PBEsol on r2SCAN+rVV10 geometries predicts that Hf in place of Zr at the 180° domain wall on (110) in polar orthorhombic (Pca21) Hf0.5Zr0.5O2 (with the tetragonal pattern reversed and the polar layers in register, cations ordered in planes that alternate along c, charge 0, defect at (0.5, 0, 0.5) of the non-polar parent's cell, one defect per 74 Å² of wall, wall moving with oxygen crossing the cation plane) (remark: not checked against measurements; depends on the cell's width) has an easier-direction activation barrier for a domain-wall step across the defect of 0.226 eV, an energy barrier for the domain wall to step through the defect in the harder direction of 0.255 eV, a largest overall uphill energy for the domain wall to get past the defect, easier of the two directions of 0.270 eV, an overall energy barrier for the domain wall to pass the defect, harder direction of 0.276 eV and a ΔE‡ for motion of the undefected domain wall, same area of wall of 0.256 eV.